{"formula": "YFe2Ge2", "sg": "I4/mmm", "xc": "r2SCAN", "net magnetization [μ_B/atom]": 1.06}